Simulation summary

## silicon carbide [#216], substitutional V on the Si site at the C-core 90° Shockley partial, Burgers vector 1/6⟨112⟩, line along ⟨110⟩, glide plane (111), core structure: glide set, with the double-period reconstruction, one defect per 12.3 Å of line
r2SCAN results
remark: this method missed its lab check in Si
dislocation binding energy with the Fermi level at the middle of the band gap, positive if attractive, defect charge +1 in the bulk and 0 at the dislocation core: 0.71 eV
defect–dislocation interaction energy at defect charge q = +1, with attraction counted as positive: 0.54 eV
defect–dislocation interaction energy at defect charge q = 0, with attraction counted as positive: 0.92 eV